RuCo3Ni2 (P3m1), (11-20) surface, 7.6 Å film / vdW-DF2 / density of states N(E) averaged over approximately E_F ± 0.2 eV: 1.391 states/eV per atom / degree of spin polarisation around E_F: -48.66 % / maximum spin magnetic moment on a single atom: 1.900 μB
ZrGa3 (I4/mmm) / WC / density of states N(E) averaged over approximately E_F ± 0.2 eV: 0.292 states/eV per atom / ⟨v_F⟩: 7.179 10⁵ m/s
hexagonal HfN (P63/mmc, hexagonal), (10-10) facet, t_film = 10.9 Å / DFT (PBE) / density of states N(E) averaged over approximately E_F ± 0.2 eV: 0.386 states/eV per atom
cubic In (Im-3m, cubic), (111) facet, t_film = 5.5 Å / r2SCAN+rVV10 (remark: doubtful) / density of states N(E) averaged over approximately E_F ± 0.2 eV: 0.519 states/eV per atom
TiCo, (110) surface slab, approximately 8 Å thick / PW91 / density of states N(E) averaged over approximately E_F ± 0.2 eV: 0.852 states/eV per atom
ZrAgZnC2 (I-4m2), (100) surface, 6.1 Å film / revPBE (remark: doubtful) / density of states N(E) averaged over approximately E_F ± 0.2 eV: 0.111 states/eV per atom
Ni2TlS2 (I4/mmm), (101) surface, 10.7 Å film / DFT (PBEsol) / density of states N(E) averaged over approximately E_F ± 0.2 eV: 0.882 states/eV per atom
tetragonal AgRu3 (P4/mmm, tetragonal), (110) facet, t_film = 5.7 Å / DFT (PBEsol) / density of states N(E) averaged over approximately E_F ± 0.2 eV: 1.425 states/eV per atom